{"compound": "silanol-terminated SiO₂ (α-cristobalite, (101) face) with 4.9 single ≡Si–OH sites per nm²", "system": "Si atom (in Cl2HOSi; bonded to O and 2 Cl, and to O of the surface) of the adsorbed product of the step O-SiCl3* + H2O → O-SiCl2(OH)* + HCl (earlier: SiCl4 binds at O-H and loses Cl as HCl), coverage 0.61 per nm²", "method": "r²SCAN on r²SCAN+rVV10 geometries", "remark": "the product may have lower forms", "ground-state partial charge on Si from Bader analysis [e]": 3.09, "net Bader charge of the core-ionized silicon atom, core-hole charge included [e]": 2.96, "Bader electrons gained by the adsorbate upon core-hole creation (overestimates the charge transfer)": 0.23}
{"compound": "bare Si(100) p(2×2) surface with tilted dimers", "system": "surface Si atom (bonded to 4 Si, and to Zr of the adsorbate; 1.5 Å below the adsorbate-free surface's top heavy atom) beside reacted ZrCl4 (split into Cl2Zr (on Si) and 2 × Cl (on Si)), coverage 0.85 per nm²", "method": "r²SCAN on r²SCAN+rVV10 geometries", "remark": "other products may be lower", "ground-state partial charge on Si from Bader analysis [e]": -0.28, "net Bader charge of the core-ionized silicon atom, core-hole charge included [e]": -1.43}